At the DFT-r2SCAN level, trigonal intermetallic Sc₃Cu₂Ga (space group P-3m1) shows a cell volume per atom of 17.5 Å3/atom.
At the HSE06 with independent particles, at long wavelengths level, SnVO4 (space group Cmmm) shows a long-wavelength birefringence in the independent-particle approximation with HSE06 bands of 0.196 and a n(0) (HSE06, IPA) of 2.20.
According to DFT-r2SCAN, rhombohedral nickel aluminum oxide Ni₃AlO₆(01-12) surface (space group R3) has a surface formation energy of 1.26 J/m².
According to DFT-r2SCAN, Li2AuGa (space group F-43m) has a shear modulus of 32 GPa and an elastic modulus (E) of 83 GPa.
According to r²SCAN+DMFT at 600 K with J = 1 eV and a fixed double counting, paramagnetic, with an assumed rate for phonons, tetragonal iron rhodium germanide Fe₄RhGe (space group P4/mmm) (j: 1.0, double counting: fixed, bands: r2scan, kelvin: 600) has a ρ (paramagnetic, DMFT, T = 600 K) of 136 μΩ cm and a S(600 K) from paramagnetic DMFT of 7.1 μV/K.
According to DFT-r2SCAN, Tm2Al3 (space group Fdd2) has an E_f of -0.48 eV/atom.
According to DFT-r2SCAN, the (101) surface of ScO (space group Pmmn) has a surface formation energy of 0.94 J/m².
According to r²SCAN0, weberite-type TaDy₃O₇ (space group C222₁) has a calculated density of 9.00 g/cm^3 and an energy above the lowest-energy combination of other phases of -15 meV per atom.
At the DFT-HSE06 level, trigonal lutetium silver telluride LuAgTe₂ (space group P3m1) shows a κ_L along a at 300 K (HSE06, BTE) of 1.01 W/(m K), a lattice thermal conductivity along the b axis at 300 K from the Boltzmann transport equation with HSE06 of 1.01 W/(m K), a κ_L,c (300 K, BTE, HSE06) of 0.69 W/(m K), a HSE06 BTE mean free path Λ_50 at 50% thermal conductivity accumulation at 300 K of 38.5 nm, an orientation-averaged phonon thermal conductivity at 300 K excluding phonon-isotope scattering (BTE with the HSE06 hybrid functional) of 0.90 W/(m K) and a 4ph share of the total scattering rate of heat-carrying phonons at 300 K (HSE06 phonon BTE) of 26.6 %.
At the DFT-r2SCAN level, the (0001) surface of Cs3Nd(PO4)2 (space group P-3m1) shows a surface formation energy of 0.29 J/m².
According to DFT-r2SCAN, tetragonal zinc indium sulfide Zn₅In₂S₈ (space group I-4m2) has an E_f of -0.88 eV/atom.
At the r²SCAN+DMFT at 600 K with a fixed double counting level, orthorhombic intermetallic Mn₂FeSn₃ (space group Cmmm) shows a daylight transmittance of a 10 nm film of the metal from dynamical mean-field theory of 22 %, a theoretical paramagnetic-state gap in the dynamical mean-field theory calculation of optical properties of 0.0 eV, a ratio of DMFT to DFT optical spectral weight up to 0.5 eV of 56 %, a DMFT absorption coefficient at 5000 nm of 19.8 per μm, a reflectance at a wavelength of 5000 nm from dynamical mean-field theory of 77 % and a solar-weighted absorptance of a smooth, flat surface from dynamical mean-field theory of 44.8 %.